Compound & Symmetry & Functional & G$_{VRH}$ [GPa] & Young's modulus (Voigt–Reuss–Hill average) [GPa] & Elastic stiffness coefficient c$_{11}$ [GPa] & Elastic stiffness coefficient c$_{12}$ [GPa] & Elastic stiffness coefficient c$_{13}$ [GPa] & Elastic stiffness coefficient c$_{33}$ [GPa] \\
\hline
ordered Mg$_{0.5}$Cd$_{0.25}$Zn$_{0.25}$O & P$\bar{4}$2m & SevenNet-0 (machine-learned potential) & 36.19 & 98.02 & 137.6 & 99.76 & 100.0 & 134.2 \\